When Be on In's site at the P core of the 90° Shockley partial in InP in F-43m (Burgers vector 1/6⟨112⟩, line along ⟨110⟩, glide plane (111), core structure: glide set, with the double-period reconstruction, one defect per 16.7 Å of line) is calculated with r²SCAN, the nearest-neighbour distance of Be in the bulk, charge state -1 is 2.26 Å and the Löwdin charge of Be in the bulk, charge state -1 is 1.37 e.
When Be on Al's site at the antiphase boundary on (110) in AlAs in F-43m (translated along the interface relative to the ideal geometry, total charge -1) is calculated with r²SCAN, the shortest interatomic distance from Be at the site adjacent to the fault plane (closest site) is 2.285 Å and the Be nearest-neighbour distance far from the fault plane is 2.299 Å.
We ran r²SCAN on Be on W's site at the top of the slip by 1/2[1-11] on (110) in W in Im-3m and found that its shortest interatomic distance from Be at the site adjacent to the fault plane (closest site) is 2.626 Å, its Bader charge of Be far from the fault is 1.04 e, its Be nearest-neighbour distance far from the fault plane is 2.734 Å and its relaxation volume Ω<sub>rel</sub> in the bulk-like region distant from the fault is -4.5 Å³.